Simulation summary

CdHgBr$_3$ (C2/m, #12) / r²SCAN+rVV10 / m$_e$* (17° from [100]) 1.2 m0 / electron effective mass m$_e$* along the b direction 1.3 m0 / electron effective mass at 17° from c* 14 m0